Simulation summary

NiLa2Ba [R3m] | r²SCAN | number of 3d electrons per nickel atom in filled states: 8.8 | centroid of the occupied Ni 3d PDOS (EF = 0): -2.44 eV
Zn4Ni [I4/m] | r²SCAN | g(EF): 0.23 per eV per atom
YbLiFr2Cl6 [Fm-3m] | r²SCAN+rVV10 | highest nuclear quadrupole resonance frequency of chlorine: 5.41 MHz
Rh2VTa [P4/mmm] | r²SCAN | maximum spin moment within an atomic sphere: 1.57 μB
Ba2RuAgN [P4/mmm] | r²SCAN+rVV10 | ratio of absorption cross-section to particle volume for a small sphere suspended in water at wavelengths of 400 to 700 nm: 28 μm²/μm³ | ratio of absorption cross-section to particle volume for a small sphere suspended in water at wavelengths of 700 to 1350 nm: 6.4 μm²/μm³
Al2Pd3Hf3 [P63/mcm] | r²SCAN | Hf 5d partial density of states at the Fermi level per eV per Hf atom: 0.70 | Pd 4d partial density of states at the Fermi level per eV per Pd atom: 0.17 | Al 3p partial density of states at the Fermi level per eV per Al atom: 0.39
La6BiP2Se3 [C2/m] | r²SCAN+rVV10 | interband contribution to ε2 at 3 eV: 6.0 | interband contribution to ε2 at 5 eV: 7.7
NbPdNiTe3 [P21/m] | r²SCAN+rVV10 | interband contribution to ε2 at 0.5 eV: 21 | interband contribution to ε2 at 0.75 eV: 15 | interband contribution to ε2 at 1 eV: 13 | interband contribution to ε2 at 1.25 eV: 13 | interband contribution to ε2 at 1.5 eV: 15 | interband contribution to ε2 at 2 eV: 16